DFT results

Within HSE, the (11-20) facet of AlInNSb (P3m1) (3.9 Å film) (remark: doubtful: this k-mesh is coarse for a metal) is found to have an E_vac − E_VBM of 5.61 eV.
Au_Si in CsCl-type RuSi (Pm-3m) (1 in 16) was studied in r²SCAN, where its a equals 2.931 Å, its average distance from the impurity site to the 8 nearest atoms equals 2.645 Å and its per-atom volume change ΔV/V0 equals 1.783 %.